Simulation summary

When MoW₃ (R-3m) is calculated with revTPSS, the density of electronic states g(E) within roughly 0.4 eV on either side of the Fermi level is 0.515 states/eV per atom.

When Ti₅ZrC₆ (P-3m1) is calculated with HSEsol, the density of electronic states g(E) within roughly 0.4 eV on either side of the Fermi level is 0.106 states/eV per atom.